Computed values

Pd on Ta's site in amorphous Ru50Ta50, mean over sites by r²SCAN (remark: a learned potential made the glass) → Bader effective charge of Pd, positive for electron loss -0.65 e, Bader atomic volume of Pd 17.1 Å³, Pd magmom 0.0 μB, d_min(Pd–X), X = any neighbouring atom 2.61 Å
bare W(110), reaction Mo(C6H6)2 → C12H11Mo* + H* (by C-H scission), 1.13 nm² cell by RPBE//r2SCAN+rVV10 (remark: not checked against measurements; a structure isn't fully relaxed) → energy change from isolated reactants to adsorbed products, surface annealed -1.54 eV
gas-phase reaction HfCl3(NCO) → HfCl3 + NCO by ωB97M(2)//PBE0-D3(BJ) (remark: not checked against measurements) → BDE_298 522.0 kJ mol⁻¹
NiAl [Pm-3m], free-standing (111) slab, 1.73 nm thick,, 21 atomic layers, Al-terminated on both sides, T = 300 K, transport along [10-1] by RPBE on rescaled r2SCAN geometries (remark: not checked against measurements) → ballistic conductance divided by width (G_b/W) 16.3 G₀/nm, ballistic electrical conductance divided by cross-section area 0.715 ×10¹⁵ S/m², (G_bal/A)/(G_bal/A)_bulk 0.717, (σ/τ)/(σ/τ)_bulk at equal constant τ 0.592
the reaction H2O* → OH* + H* on Mo(110) by harmonic transition-state theory on RPBE//rev-vdW-DF2 → log10 of the forward rate constant in s⁻¹ at 200 °C 8.1, log10 of the forward rate constant in s⁻¹ at 300 °C 8.8, log10 of the forward rate constant in s⁻¹ at 400 °C 9.3, log10 of the reverse rate constant in s⁻¹ at 300 °C, per site at unit coverages -1.0, log10 of the reaction probability per gas-surface collision at 300 °C -4.1
the gas-phase dissociative ionization e⁻ + Mo(NtBu)(NMe2) → Mo(NMe2)⁺ + NtBu + 2 e⁻ by r2SCAN-D4//ωB97X-D3(BJ) (remark: not checked against measurements) → thermochemical threshold at 0 K 10.68 eV
H interstitial in amorphous In-Ga-Zn-O (In:Ga:Zn = 2:1:1), hydroxyl O bridging Ga at 1.91 Å, Zn at 2.00 Å and In at 2.47 Å, 2.07 Å between H and the next-closest O, defect in the -1 state by r²SCAN (remark: a learned potential made the glass; this method's wavenumbers just missed their lab check) → ν_O-H (harmonic) 3449 1/cm, O-H bond length 0.981 Å, QTAIM charge of H 0.58 e
OSG network (SiCOH) of composition Si27C18O45H54 with 1.5 silicon atoms per CH3 group, one NO molecule, energetically preferred site in one glass model, centered 3.09 Å from the nearest atom of the unperturbed network, closest approach O–H at 2.63 Å, guest at rest by r2SCAN+rVV10 (remark: the glass is a bond-switching model; the search can miss sites where the gas takes an electron or reacts) → QTAIM charge of the molecule -0.02 e, molecular spin population as a fraction of that of the isolated molecule 0.97, internuclear distance of the molecule's bond 1.164 Å, greatest distance moved by any atom of the glass 0.17 Å, deformation energy of the glass 0.00 eV
an antiparallel bilayer of SnSe2 sliding from AbC AcB to AbC BaC stacking, sites lettered from the bottom, anions in capitals by DFT-LDA (remark: not checked against measurements) → monolayer 2D elastic constant C11 67.7 N/m, monolayer 2D elastic constant C12 17.0 N/m
Cl2 adsorbed on TiN(111) terminated by a complete O layer on the sites of the next N layer, molecularly adsorbed at 1.08 per nm² by r2SCAN+rVV10 (remark: not checked against measurements; an idealized termination; at best metastable, as a reacted form is lower in r2SCAN+rVV10) → E_ad (negative values indicate attraction to the surface) -0.25 eV
SiH2Cl on Ru(0001) by rev-vdW-DF2 (remark: some starts fell apart, so it may be short-lived) → shortest adsorbate-to-substrate Si–Ru bond distance 2.33 Å, shortest adsorbate-to-substrate H–Ru bond distance 1.69 Å, length of the Si–H bond in the adsorbed state 1.86 Å, length of the Si–Cl bond in the adsorbed state 2.06 Å
Mg segregated at the Σ5 (310)[001] symmetric tilt grain boundary in fcc Cu, X_Cu substitutional at the GB, distance to GB plane 1.6 Å, one X atom per 0.81 nm² by r²SCAN (remark: this method missed its lab check) → solute segregation energy, referenced to a substitutional site in bulk Cu (negative values favour segregation) -0.29 eV